Calculated properties

Hf2Ta3Si4 [P21/c] | DFT-r2SCAN | shear modulus: 122 GPa | E: 303 GPa
pyrite-type PtSb2 [No. 205] | DFT-r2SCAN | shear modulus: 69 GPa | E: 174 GPa
NaNi5Ge3 [Cmcm] | DFT-r2SCAN | shear modulus: 43 GPa | E: 116 GPa
monoclinic Ca3NiSn3 [No. 12] | DFT-r2SCAN | shear modulus: 30 GPa | E: 75 GPa
HfZrN2 [R-3m] | DFT-PBEsol | shear modulus: 164 GPa | E: 411 GPa
triclinic Zr7Ta8MoC16 [No. 2] | DFT-r2SCAN | shear modulus: 205 GPa | E: 496 GPa
monoclinic Sc5AsS4 [No. 12] | DFT-r2SCAN | shear modulus: 61 GPa | E: 152 GPa
tetragonal PrMgGe [No. 129] | DFT-r2SCAN | shear modulus: 45 GPa | E: 109 GPa
monoclinic K2TaNiSe4 [No. 15] | r²SCAN+rVV10 | shear modulus: 10 GPa | E: 26 GPa
monoclinic Hf2TiC2 [No. 12] | r²SCAN+rVV10 | shear modulus: 135 GPa | E: 327 GPa
rhombohedral RbPt2S3 [No. 166] | DFT-r2SCAN | shear modulus: 17 GPa | E: 44 GPa
monoclinic Ta5W11 [No. 6] | r²SCAN+rVV10 | shear modulus: 127 GPa | E: 333 GPa
pyrochlore Lu2Sn2O7 | r²SCAN+rVV10 | shear modulus: 106 GPa | E: 271 GPa
Cu2HfGa [P63/mmc] | r²SCAN+rVV10 | shear modulus: 71 GPa | E: 185 GPa
orthorhombic YCuGa [No. 62] | DFT-r2SCAN | shear modulus: 53 GPa | E: 133 GPa
monoclinic Bi16MgNi7O48 [No. 12] | r²SCAN+U | shear modulus: 67 GPa | E: 174 GPa
triclinic Li5Ni3Sn2O10 [No. 1] | r²SCAN+U | shear modulus: 74 GPa | E: 186 GPa
hexagonal CaAg2 [No. 194] | DFT-r2SCAN | shear modulus: 20 GPa | E: 54 GPa
LiRh2Zn3 [Cmmm] | DFT-r2SCAN | shear modulus: 56 GPa | E: 148 GPa
Sc3Se4 [Cmmm] | r²SCAN+rVV10 | shear modulus: 47 GPa | E: 116 GPa
hexagonal Cd(SH)Br [No. 186] | r²SCAN+rVV10 | shear modulus: 9 GPa | E: 24 GPa
tetragonal Er4ZnIn3 [No. 123] | r²SCAN+rVV10 | shear modulus: 37 GPa | E: 95 GPa
monoclinic GeSiS4 [No. 14] | r²SCAN+rVV10 | shear modulus: 8 GPa | E: 21 GPa
NbMo4Si3 [I4/mcm] | DFT-r2SCAN | shear modulus: 127 GPa | E: 325 GPa
orthorhombic LiNiMnO4 [No. 74] | r²SCAN+U | shear modulus: 69 GPa | E: 177 GPa
CoGa15Bi8P8 [C2] | r²SCAN+rVV10 | shear modulus: 33 GPa | E: 85 GPa
hexagonal Re3Ni [No. 194] | r²SCAN+rVV10 | shear modulus: 194 GPa | E: 495 GPa
cubic FeCo3 [No. 221] | DFT-r2SCAN | shear modulus: 68 GPa | E: 182 GPa
monoclinic Zn4V2O9 [No. 4] | DFT-r2SCAN | shear modulus: 36 GPa | E: 98 GPa
Cu2GaAlSe4 [I-4] | DFT-r2SCAN | shear modulus: 32 GPa | E: 83 GPa
SmScO3 [Pnma] | r²SCAN+rVV10 | shear modulus: 91 GPa | E: 234 GPa
cubic Er6Cu16Al7 [No. 225] | DFT-r2SCAN | shear modulus: 62 GPa | E: 156 GPa